PBEsol ΔSCF on r2SCAN+rVV10 geometries gives a surface O atom (bonded to 2 Hf, and to C of the adsorbate; level with the adsorbate-free surface's top heavy atom) beside intact adsorbed Mo(CO)6 on bare m-HfO$_2$($\bar{1}$11) surface (at a coverage of 0.76/nm²) (remark: its lab check passed, but had no case like this) an O 1s BE (vs. E$_{vac}$ of the adsorbate-free surface, one-point calibration to experiment) of 536.74 eV and a ΔE$_B$(O 1s) relative to the substrate line of 1.09 eV.